DFT results

Within r²SCAN+rVV10, a monoclinic ZrS3 (001)/hexagonal BaAl2O4 (0001) junction is found to have a work per unit area to separate the interface into two free surfaces of 0.42 J m⁻², a shortest interatomic distance across the interface of 2.63 Å and an interfacial dipole energy of -0.63 eV.

an Ag (001) coating on LaB6 (111) was studied in r²SCAN+rVV10, where its reversible work per unit area to separate the interface into two free surfaces equals 1.40 J m⁻², its effective work of adhesion min(W_sep, 2γ_metal) equals 1.40 J m⁻², its equilibrium contact angle equals 85 ° and its interface spacing equals 2.00 Å.

Within r²SCAN+rVV10 with HSE06 band edges, HfO2 (100) (Pca21) with a tetragonal WB (001) overlayer (remark: this method failed a lab check: a barrier's change between two metals on one substrate) is found to have an n-type barrier height of 1.87 eV and a p-type barrier height of 4.17 eV.

F-43m CdSe(111)A on P63/mmc LaSeF(0001) was studied in r²SCAN+rVV10, where its work per unit area to separate the interface into two free surfaces equals 1.12 J m⁻², its shortest interatomic distance across the interface equals 2.55 Å and its interfacial dipole energy equals -0.98 eV.

Within r²SCAN with HSE06 band edges, Si (001) contacted by BaSi, with Cl segregation (remark: this method failed its lab check) is found to have an n-type barrier height of 0.54 eV and a p-type barrier height of 0.58 eV.

Within r2SCAN, the Mo3Zn/a-HfO2 interface (remark: a learned potential made the glass) is found to have a Φ_m of the separated electrode of 4.046 eV and a rigid work of separation of 1.768 J m⁻².

Within r²SCAN+rVV10, I4/mcm Co2B(110) on Fm-3m LuN(100) is found to have a shortest interatomic distance across the interface of 2.00 Å and an interfacial dipole energy of 1.80 eV.

Within r2SCAN, Si (111) contacted by Ca5Si3, with Ag segregation is found to have an interface energy E_int of 0.39 J m⁻².

Within r²SCAN with HSE06 band edges, TiSi on Si(001), with segregated Be (remark: this method failed its lab check) is found to have an n-type barrier height of 0.52 eV and a p-type barrier height of 0.60 eV.

cubic AlP (110) on a tetragonal AgGaS2 (110) substrate, coincidence cell 2 was studied in HSE06 (remark: this method missed its lab check), where its VBM of the film relative to the substrate equals 0.18 eV and its CBM of the film relative to the substrate equals 0.16 eV.

Within r²SCAN+rVV10, an orthorhombic YF3 (010)/monoclinic SrBiO3 (10-1) junction is found to have a work per unit area to separate the interface into two free surfaces of 1.03 J m⁻², a shortest interatomic distance across the interface of 2.25 Å and an interfacial dipole energy of 1.40 eV.

Within r2SCAN, YH2 on 4H-SiC(000-1) is found to have an interface energy E_int of 1.46 J m⁻².

Within r²SCAN with HSE06 band edges, the crystalline V3MoN4/a-HfO2 interface, with 4.5 O/nm² at the interface (remark: a learned potential made the glass; doubtful) is found to have a p-type barrier height of 2.832 eV.

Within r²SCAN+rVV10, a tetragonal Hf3Ge (110)/rhombohedral NdAlO3 (10-14) junction is found to have a shortest interatomic distance across the interface of 2.05 Å and an interfacial dipole energy of 0.36 eV.

a hexagonal BaAg5 (0001)/cubic HoTe (100) junction was studied in r²SCAN+rVV10, where its work per unit area to separate the interface into two free surfaces equals 1.03 J m⁻², its shortest interatomic distance across the interface equals 2.86 Å and its contact potential difference Φ(film) − Φ(substrate) equals 0.75 eV.

Within HSE06 with spin–orbit coupling, the InAlAs (87.5% In)/InP heterojunction on InP(110) is found to have a CBM of the second layer relative to the first layer of 0.224 eV, a VBM of the first layer relative to the second layer of 0.536 eV, a calculated energy gap of the first layer of 0.625 eV and a calculated energy gap of the second layer of 1.384 eV.

C2/m TaSb2(20-1) on Pnma YAlO3(001) was studied in r²SCAN+rVV10, where its shortest interatomic distance across the interface equals 2.09 Å and its interfacial dipole energy equals 0.82 eV.

Within r2SCAN, CoSi2(001)/Si(001) interface with 1/2 ML of Co and S substituted for Si (0.84×10¹⁴ per cm²) (remark: another sort of site lies lower; an idealized interface; this method failed its lab check) is found to have a ΔSBH for electrons (doped − undoped) of -0.04 eV.

P-4m2 AlInP2(112) [zincblende (110)] on I-42d ZnSnP2(110), fit 2 was studied in HSE06 (remark: not checked against measurements), where its VBM of the film relative to the substrate equals -0.28 eV and its CBM of the film relative to the substrate equals 0.19 eV.

P in place of Si at the interface of NiSi2(111) on Si(111), type A (1.95×10¹⁴ per cm²) was studied in r2SCAN (remark: the Fermi level reaches a band edge; a lone dopant may differ; an idealized interface; this method failed its lab check), where its ΔSBH for electrons (doped − undoped) equals -0.50 eV.

Within r²SCAN+rVV10 with HSE06 band edges, tetragonal CaWO4 (101) with a tetragonal YSi2 (101) overlayer (remark: this method failed a lab check: a barrier's change between two metals on one substrate) is found to have an n-type barrier height of 0.86 eV and a p-type barrier height of 4.72 eV.

Within r²SCAN+rVV10 with HSE06 band edges, cubic AlSb (111)B on a rhombohedral NiTiO3 (0001) substrate is found to have a VBM of the film relative to the substrate of 2.66 eV and a CBM of the film relative to the substrate of 0.04 eV.

6H-SiC (000-1) contacted by YTe was studied in r2SCAN, where its interface energy E_int equals 1.38 J m⁻².

Within r²SCAN+rVV10, P4/mmm FeNi(100) on Im-3m Fe(110) is found to have a work per unit area to separate the interface into two free surfaces of 4.67 J m⁻², a shortest interatomic distance across the interface of 2.26 Å and a contact potential difference Φ(film) − Φ(substrate) of -0.51 eV.